cubic diamond (C), substitutional Al impurity complexed with a substitutional Ge impurity, charge +1, atom: C with 3 C at 1.51 to 1.53 Å and 1 Ge at 1.82 Å, 1.8 Å from the defect by PBEsol ΔSCF on r2SCAN geometries (remark: such values missed their lab check; one k-point can split like atoms by about 0.3 eV) => ΔBE(C 1s) vs. defect-free bulk -0.50 eV
4H-SiC, F incorporated on the C sublattice complexed with antisite Si on the C sublattice, 4H polytype, charge +1, on the C site with 4 Si at 1.89 Å, atom: C with 4 Si at 1.86 to 1.92 Å, 3.2 Å from the defect by HSE06 ΔSCF on r2SCAN geometries (remark: such values missed their lab check) => C 1s BE shift referenced to the same crystallographic site in the pristine host 0.87 eV, C 1s core-level shift with respect to the site-averaged pristine bulk value 0.85 eV
α-quartz SiO$_2$(10$\bar{1}$0) surface with vicinal silanols at 7.6 per square nanometre, C atom (in C5H16NSi, which has no bond to the surface; bonded to 3 H and N; one of 2 alike) of reacted SiMe3(NMe2) (turned into C5H16NSi (with H from the slab, with no bond to the surface)), areal coverage of 0.76 per square nanometer by HSE06 ΔSCF on r2SCAN+rVV10 geometries (remark: not checked against measurements; other products may be lower) => ΔE$_B$(C 1s) relative to C bound to one N and 3 H in gaseous (CH3)3SiN(CH3)2 1.04 eV
surface-hydroxylated (0001) α-Al$_2$O$_3$ (areal density of bridging OH = 15.3 nm⁻²), C atom (in C5HF6O2, which has no bond to the surface; bonded to O and 2 C; one of 2 alike) of reacted hexafluoroacetylacetone (enol) (split into C5HF6O2 (with no bond to the surface) and H (on O)), areal coverage of 0.73 per square nanometer by r2SCAN ΔSCF on r2SCAN+rVV10 geometries (remark: not checked against measurements; other products may be lower; less sure, as electrons probably drifted into a level that the hole pulls down) => core-level C 1s binding-energy shift (relative to C bonded to O and 2 C in gaseous Hhfac, a mean over 2 such atoms) -2.75 eV, final-state (screening) part of the C 1s shift (relative to C bonded to O and 2 C in gaseous Hhfac, a mean over 2 such atoms) -0.94 eV
hydroxylated ($\bar{1}$11) facet of m-HfO$_2$ bearing 2.3 terminal and 2.3 bridging OH groups plus 2.3 adsorbed H$_2$O per nm², C atom (in C12H33HfN4; bonded to 3 H and N; C-N 1.46 Å; one of 3 alike) of reacted Hf(NEtMe)4 (turned into C12H33HfN4 (with H from the slab, on Hf and O)), areal coverage of 0.76 per square nanometer by PBEsol ΔSCF on r2SCAN+rVV10 geometries (remark: not checked against measurements; other products may be lower) => carbon 1s core-electron binding-energy shift relative to C bonded to 3 H and N in gaseous Hf(NEtMe)4, averaged over 4 such atoms -0.61 eV
bare monoclinic ZrO2(-111), C atom (bonded to 3 H and Si; one of 3 alike) of intact adsorbed SiMe3(NMe2), coverage 0.75 per nm² by PBEsol ΔSCF on r2SCAN+rVV10 geometries (remark: not checked against measurements) => ΔE$_B$(C 1s) relative to C bound to one Si and 3 H in gaseous (CH3)3SiN(CH3)2 0.12 eV
clean (10$\bar{1}$0) surface of wurtzite ZnO, C atom (in C2H6Al; bonded to 3 H and Al) of the adsorbed product of the step AlMe3 → AlMe2* + Me*, areal coverage of 0.75 per square nanometer by PBEsol ΔSCF on r2SCAN+rVV10 geometries (remark: not checked against measurements; the product may have lower forms) => shift in C 1s binding energy from that of C bonded to 3 H and Al in gaseous trimethylaluminum (TMA) -0.84 eV
amorphous InGaZnO$_4$ with a surface OH density of 6.9 nm⁻², C atom (bonded to 3 H and N; one of 8 alike) of intact adsorbed Ti(NMe2)4, areal coverage of 0.86 per square nanometer by PBEsol ΔSCF on r2SCAN+rVV10 geometries (remark: not checked against measurements; one small patch, and a learned potential made the glass; the surface is metastable, as it has a lower form) => C 1s core-level shift vs. C bonded to 3 H and N in gas-phase Ti(NMe2)4, averaged over 8 such atoms -0.41 eV